DFT results

With transition-state theory on r2SCAN+rVV10, we obtain for the reaction O-H* + MoO2Cl2 → O-MoO2Cl* + HCl at a full inhibitor layer of (3-aminopropyl)triethoxysilane (bound by APTES + H* → SiC7H18NO2* + C2H6O; 1.4 per nm²) on a-SiO2 (4.1 OH/nm²) (1.45 nm² periodic slab, gas held at 10 Pa) (remark: not checked against measurements; an unconfirmed saddle; one patch of a glass that a learned potential made; the slab has a lower form; with estimated vibrations) a Arrhenius activation energy of the reaction from the adsorbed state (400 °C) of 1.04 eV, a log10 of the prefactor of the reaction from the adsorbed state in s⁻¹ (400 °C) of 13.2, a log10 of the rate constant of the reaction from the adsorbed state in s⁻¹ (400 °C) of 5.5, a log10 of the reverse rate constant in s⁻¹ (400 °C) of 12.3 and a log10 of the reaction probability per collision (400 °C) of -6.1.
Calculations on the reaction N-H* + HfCp(NMe2)3 → N-Hf(C5H5)(NMe2)2* + HNMe2 (HfCp(NMe2)3 = (cyclopentadienyl)tris(dimethylamido)hafnium) at a full inhibitor layer of methanesulfonic acid (bound by MeSO3H + NH2* → CH3SO3* + NH3; 3.4 per nm²) on amorphous Si3N4 with 4.3 NH2 and 4.3 NH per nm² (1.16 nm² cell, gas at 10 Pa) with transition-state theory on optB88-vdW//r2SCAN+rVV10 (remark: not checked against measurements; a spectator ligand has slipped on or left its metal; from a constrained structure, not a true saddle; its edge-sharing tetrahedra may be unusually reactive; one patch of a glass that a learned potential made; the slab has a lower form; with estimated vibrations) yield a Arrhenius activation energy of the reaction from the adsorbed state (250 °C) of 2.44 eV, a log10 of the rate constant of the reaction from the adsorbed state in s⁻¹ (250 °C) of -12.5 and a log10 of the reaction probability per collision (250 °C) of -24.0.
Calculations on the reaction Ru(EtCp)2 → C14H17Ru* + H* (by C-H scission; Ru(EtCp)2 = bis(ethylcyclopentadienyl)ruthenium) at a full inhibitor layer of diethyl sulfide (bound by Et2S → C2H5S* + C2H5*; 2.5 per nm²) on Ru (0001), bare (1.57 nm² periodic slab, gas held at 10 Pa) with transition-state theory on optB88-vdW//r2SCAN+rVV10 (remark: not checked against measurements; an unconfirmed saddle; the inhibitors move aside, over an unknown barrier; with estimated vibrations) yield a Arrhenius activation energy of the reaction from the adsorbed state (250 °C) of 1.17 eV, a log10 of the rate constant of the reaction from the adsorbed state in s⁻¹ (250 °C) of 1.6, a log10 of the reverse rate constant in s⁻¹ (250 °C) of 10.6 and a log10 of the reaction probability per collision (250 °C) of -7.9.